Within PBEsol, orthorhombic Al1 Ga3 P4 (Pmm2, orthorhombic) (+2.25% shear deformation between [100] and [010]) is found to have a lowest optical-branch frequency at the BZ center (negative for an imaginary mode) of 89.76 cm-1, an average electronic part of the relative permittivity of 10.04 and a static refractive index n(0) averaged over directions of 3.169.